r2SCAN+U shifted to the HSE06 gap run on CrP₄O₁₁ (P2₁/c) finished: static refractive index n(0) = 1.57, ion-clamped dielectric constant = 2.47, refractive index at a wavelength of 589 nm = 1.58, optical birefringence (λ → ∞) = 0.039, Δn at 589 nm = 0.041, V_d = 70
r2SCAN+U shifted to the HSE06 gap run on V3Si2O8 (Pc) finished: static refractive index n(0) = 2.23, ion-clamped dielectric constant = 4.97, refractive index at a wavelength of 589 nm = 2.44, optical birefringence (λ → ∞) = 0.434, Δn at 589 nm = 1.294, absorption threshold for vertical transitions at α = 1 μm⁻¹ = 1.70 eV
r2SCAN+rVV10 shifted to the HSE06 gap run on Rb2Bi2US6 (C2/m) finished: static refractive index n(0) = 2.33, ion-clamped dielectric constant = 5.42, refractive index at a wavelength of 589 nm = 2.44, optical birefringence (λ → ∞) = 0.243, Δn at 589 nm = 0.296, absorption threshold for vertical transitions at α = 1 μm⁻¹ = 3.21 eV
r2SCAN shifted to the HSE06 gap + spin-orbit coupling run on FrAuPo₂ (P4/mbm) finished: static refractive index n(0) = 3.43, ion-clamped dielectric constant = 11.8, refractive index at a wavelength of 589 nm = 2.78, optical birefringence (λ → ∞) = 1.491, Δn at 589 nm = 0.013, absorption threshold for vertical transitions at α = 1 μm⁻¹ = 1.02 eV
r2SCAN+rVV10 shifted to the HSE06 gap run on PH₂F₃ (Cmc2₁) finished: static refractive index n(0) = 1.44, ion-clamped dielectric constant = 2.08, refractive index at a wavelength of 589 nm = 1.45, optical birefringence (λ → ∞) = 0.037, Δn at 589 nm = 0.037, V_d = 90
r2SCAN shifted to the HSE06 gap run on ordered Cs₀.₅Rb₁.₅ZnH₄ (P3̄m1) finished: static refractive index n(0) = 1.66, ion-clamped dielectric constant = 2.76, refractive index at a wavelength of 589 nm = 1.70, optical birefringence (λ → ∞) = 0.026, Δn at 589 nm = 0.035, V_d = 22
r2SCAN shifted to the HSE06 gap run on TlZnRuF6 (Imma) finished: static refractive index n(0) = 1.67, ion-clamped dielectric constant = 2.78, refractive index at a wavelength of 589 nm = 1.70, optical birefringence (λ → ∞) = 0.037, Δn at 589 nm = 0.056, absorption threshold for vertical transitions at α = 1 μm⁻¹ = 2.92 eV
r2SCAN+rVV10 shifted to the HSE06 gap run on K₂USnTe₄ (P2/m) finished: static refractive index n(0) = 2.79, ion-clamped dielectric constant = 7.77, refractive index at a wavelength of 589 nm = 3.12, optical birefringence (λ → ∞) = 0.466, Δn at 589 nm = 0.649, absorption threshold for vertical transitions at α = 1 μm⁻¹ = 1.55 eV